Calculated properties

SrNiCu<sub>2</sub> in R3m, No. 160 was studied in DFT (r2SCAN), where its volume equals 19.0 Å³/atom.
Within DFT (PBEsol), PtIn<sub>4</sub> in Pm-3m, No. 221 is found to have a bulk modulus of 64 GPa.